First-principles data

| compound | space group | system | expt. | theory | remark | result |
|---|---|---|---|---|---|---|
| In5AlN3P3 | P3m1 | - | - | sX-LDA | - | calculated band-gap energy 0.00 eV |
| ordered Sn0.25Si0.75 | P-3m1 | - | - | DFT (r2SCAN) | doubtful: the gap is so narrow that the bands may be crossed or inverted | calculated direct band gap 0.287 eV |
| Co3Ni5 | P2/m | - | - | mBEEF | - | net magnetic moment μ 1.13 μB per atom |
| Zr2TiSe3Te3 | P3m1 | - | - | rVV10 | - | lattice constant a 3.845 Å; unit cell dimension c 19.39 Å; theoretical density 5.685 g cm⁻³; average nearest-neighbor distance ⟨dNN⟩ 2.773 Å |
| ordered MgSe0.5Te0.5 | P4/mmm | shear strain of +3.38% between the [100] and [001] directions | - | DFT (r2SCAN) | without LO-TO splitting | top zone-centre optical mode 242 cm^-1 |
| NaGeP | P3m1 | - | - | MS2 | - | calculated band-gap energy 1.05 eV |
| Cs2ZnF5 | P4/mmm | -1% (001) biaxial strain | - | DFT (LDA) | - | E_strain 0.461 meV/atom; direction-averaged in-plane stress σip (positive for tension) -0.436 GPa |
| MgMoSe4 | C2/c | -1.5% (010) biaxial strain | - | rVV10 | - | volume per atom 24.8 Å³ per atom |
| NaCuHgSnSe4 | I-4 | +2.4% equibiaxial strain in (110), other strain components zero | - | DFT-PBEsol | - | lowest zone-centre optic mode frequency (negative when imaginary) 34.58 cm^-1 |
| Ga2SbS4 | I4/m | - | - | DFT (r2SCAN) | - | volume per atom 23.9 Å³ per atom |
| PbTa2O6 | P4/mmm | +1.5% strain applied along the [001] axis | - | r²SCAN+rVV10 | - | volume per atom 13.9 Å³ per atom |
| AlNbO4 | F-43m | at 4 GPa | - | DFT-PBEsol | - | volume per atom 22.8 Å³ per atom |
| Hf2ZrTa3Mn6 | Cmmm | - | - | optB86b-vdW | - | near-Fermi-level density of states (DOS, window half-width ≈ 0.4 eV) 0.894 states/eV per atom; spin polarization near the Fermi level -16.81 %; maximum atom-resolved spin moment 0.264 μB |
| BaAl2Se2Te2 | Cccm | uniaxial ε_[100] = +2%, ε⊥ = 0 | - | DFT-PBEsol | - | lowest zone-centre optic mode frequency (negative when imaginary) 28.86 cm^-1; average high-frequency dielectric constant 6.268; orientationally averaged refractive index in the long-wavelength limit 2.503 |
| HfS2 | R-3m | under 0.5 GPa | HfS2 (P-3m1): band gap = 1.96 eV (n-type) | HSE06+D3 | - | calculated band-gap energy 1.78 eV |
| ordered AlAs0.4Sb0.6 | I-4m2 | - | - | PET-OMAD-S (machine-learned potential) | - | compression modulus 55 GPa |
| SrCu2O3 | Cmmm | - | - | DFT (r2SCAN) | without LO-TO splitting | top zone-centre optical mode 600 cm^-1 |
| TiAl4 | I4/mmm | - | - | WC | - | near-Fermi-level density of states (DOS, window half-width ≈ 0.2 eV) 0.495 states/eV per atom |
| NaAg3ZrSe4 | P-43m | - | - | DFT (r2SCAN) | - | volume per atom 28.0 Å³ per atom |
| Cr2MoVN4 | P3m1 | - | - | RPA@PBEsol | doubtful: it includes the strain energy of another functional's geometry | ΔHf -0.59 eV/atom |
| InB3Sb4 | Cm | - | - | DFT (r2SCAN) | - | volume per atom 21.8 Å³ per atom |
| LuInB2O6 | R-3 | - | - | DFT (r2SCAN) | - | lowest zone-centre optic mode frequency (negative when imaginary) 124.6 cm^-1; average high-frequency dielectric constant 3.344; orientationally averaged refractive index in the long-wavelength limit 1.829; birefringence (ne − no) -0.092 |
| ordered Ga0.8Al0.2N | I-4 | - | - | rev-vdW-DF2 | doubtful: it includes the strain energy of another functional's geometry | ΔHf -0.79 eV/atom |
| LiHgBiF6 | P3 | - | - | DFT (r2SCAN) | - | lattice constant a 5.789 Å; unit cell dimension c 3.792 Å; theoretical density 8.007 g cm⁻³; average nearest-neighbor distance ⟨dNN⟩ 2.173 Å; minimum first-shell coordination distance d_min of F 2.092 Å; maximum first-shell bond length around fluorine 2.477 Å |